pseudomorphic Rh/Ta(100) by r²SCAN+rVV10 -> biaxial misfit strain (positive if stretched) (against its own fcc (100)) 23.0 %, biaxial misfit strain (positive if stretched) (against bcc (100) at the same volume per atom) 9.6 %
pseudomorphic Co/Cu(100) by r²SCAN+rVV10 -> biaxial misfit strain (positive if stretched) (against fcc (100) at the same volume per atom) 2.3 %
pseudomorphic Os on bare ZrN(100) by r²SCAN+rVV10 -> biaxial misfit strain (positive if stretched) (against bcc (100) at the same volume per atom) 6.8 %
pseudomorphic Au on Ag(110) by r²SCAN+rVV10 -> biaxial misfit strain (positive if stretched) (against its own fcc (110)) -0.6 %